{"compound": "amorphous InGaZnO₄ quenched at 3 K/ps", "system": "In atom (bonded to 4 O; to 5 O without the defect; 2.56 Å from the defect) at an O vacancy (charge 0; the missing O was bonded to 1 In, 1 Ga and 2 Zn; nearest metals Ga at 1.7 Å, Zn at 1.7 Å, In at 2.6 Å, Zn at 2.8 Å and Ga at 3.7 Å)", "method": "LAK on r2SCAN geometries", "remark": "such values missed their lab check, which had only other elements; a learned potential made the glass", "C_Q(¹¹⁵In) [MHz]": -262}